Calculated properties

When CdHgZn$_{2}$Se$_{4}$ [Cm] is calculated with DFT (LDA) (remark: doubtful: it includes the strain energy of another functional's geometry), the E$_{form}$ is -0.5 eV per atom.

When MgPtCu$_{2}$ [P4/mmm] is calculated with WC, the E$_{form}$ is -0.4 eV per atom.

We ran DFT-PBEsol on HfTa$_{5}$N$_{6}$ [P$\bar{6}$m2] and found that its E$_{form}$ is -1.3 eV per atom.

When In$_{3}$GaNAs$_{3}$ [R3m] is calculated with DFT-HSE06, the E$_{form}$ is 0.0 eV per atom.

We ran WC on ZrNb2Si6 [C222] and found that its E$_{form}$ is -0.6 eV per atom.

We ran DFT-HSE06 on BaSrCdP$_{2}$ [Cmc2$_{1}$] and found that its E$_{form}$ is -1.0 eV per atom.

We ran MACE-MPA-0 (machine-learned potential) on GaAl3AsP3 [P3m1] and found that its E$_{form}$ is -0.5 eV per atom.

We ran DFT-r2SCAN on Mg$_{2}$Hg$_{4}$STe$_{5}$ [P3m1] and found that its E$_{form}$ is -0.5 eV per atom.

We ran MACE-MPA-0 (machine-learned potential) on V$_{6}$B$_{3}$C [Amm2] and found that its E$_{form}$ is -0.6 eV per atom.

We ran LAK on Ti3Zn2Ga [P4/mmm] and found that its E$_{form}$ is -0.3 eV per atom.

We ran RPA@PBEsol on HfTiMn$_{4}$ [F$\bar{4}$3m] (remark: doubtful: it includes the strain energy of another functional's geometry) and found that its E$_{form}$ is -0.3 eV per atom.

When MgSc2Hf [P4/mmm] is calculated with DFT-r2SCAN, the E$_{form}$ is 0.0 eV per atom.